1. Ta5Cr (010) surface in Cmmm, 13.6 Å film: WC electron work function 4.43 eV
2. TiCo4Ni4 in I4/mmm: r2SCAN (remark: doubtful) net magnetization 0.86 μB per atom
3. Ti4TaMn in C2/m: optPBE-vdW (remark: doubtful: it includes the strain energy of another functional's geometry) E_form -0.09 eV atom⁻¹
4. BaScP2O8 in P-3m1, neutral Li_{i}, 36-atom cell, from the pure elements: LDA (remark: doubtful: it includes the strain energy of another functional's geometry) formation enthalpy -4.73 eV
5. Sr4Pb4S4TeSe3 in R3m: OFR2 hole conductivity effective mass (directional harmonic mean) 0.427 m₀
6. CuZrP2 (100) surface in P4/nmm, 7.1 Å film: PBEsol density of states within about 0.2 eV of the Fermi energy 0.422 states/eV per atom
7. Cs5AuAsP in R3m: HSE06 Voigt–Reuss–Hill shear modulus 6.04 GPa, isotropic Young's modulus in the Voigt–Reuss–Hill (VRH) scheme 16.16 GPa, excess enthalpy over a mechanical mixture of R-3m Cs5AuAs2 and R-3m Cs5AuP2 -0.460 meV/atom, Poisson's ratio (Voigt–Reuss–Hill average) 0.337, polycrystalline P-wave velocity 2.206 km s⁻¹, polycrystalline shear wave velocity 1.093 km s⁻¹
8. Ta4Mo3 in R3m, Nb_{Mo} (next to 1 Mo and 7 Ta), 1 in 12: r2SCAN lattice parameter along the a axis 4.586 Å, lattice constant c 19.53 Å, average distance from the impurity site to the 8 nearest atoms 2.818 Å, change in average atomic volume 0.580 %
9. La3GaSi in P21/m, (010) surface, 9.7 Å film: MS-PBEl theoretical bandgap 0.00 eV
10. Ge5Si11 in Cm: r2SCAN lattice parameter along the a axis 25.54 Å, b 3.898 Å, lattice constant c 6.735 Å
11. LaYGaAl in F-43m, neutral La_{Y}, 32-atom cell, from the pure elements: r2SCAN formation enthalpy 0.23 eV
12. ZrRhAl5 in P4/mmm, neutral Rh_{Zr}, 28-atom cell: r2SCAN mean outward relaxation of the nearest neighbours around the defect -0.030 Å, maximum atomic displacement in the host lattice 0.116 Å
13. RhAsP (010) surface in P21/c, 11.8 Å film: LDA (remark: doubtful: it includes the strain energy of another functional's geometry) γ_surf 1.75 J/m²
14. Y2In2SeS5 in Cm: PET-MAD-S 1.6+D3(BJ) (machine-learned potential) Voigt–Reuss–Hill shear modulus 18.34 GPa, isotropic Young's modulus in the Voigt–Reuss–Hill (VRH) scheme 47.21 GPa, maximum phonon frequency at Γ (simulation cell) 378.8 cm⁻¹, excess enthalpy over a mechanical mixture of P3m1 YInSe3 and P3m1 YInS3 14.57 meV/atom, Poisson's ratio (Voigt–Reuss–Hill average) 0.287
15. Zr2TiC2 (010) surface in C2/m, 7.0 Å film: HSE12s (remark: doubtful: it includes the strain energy of another functional's geometry) γ_surf 1.76 J/m²
16. Li2SrAsH in Cmcm, neutral H vacancy, 40-atom cell: r2SCAN mean outward relaxation of the nearest neighbours around the defect 0.026 Å, maximum atomic displacement in the host lattice 0.072 Å